Simulation summary

When a Ga atom (bonded to 4 O at 1.79 to 1.90 Å) in amorphous InGaZnO4 (cooled at 3 K/ps) (defect-free, quenched sample 3) is calculated with LAK on r2SCAN geometries (remark: such values missed their lab check; a learned potential made the glass), the ⁷¹Ga quadrupole coupling constant (C_Q) is 13.4 MHz.

When the gas-phase reaction Zr(NMe2)4(NH3) → Zr(NMe2)4 + NH3 is calculated with CCSD(T)//PBE0-D3(BJ) (remark: not checked against measurements), the bond strength as the dissociation enthalpy at T = 298 K is 43.1 kJ mol⁻¹.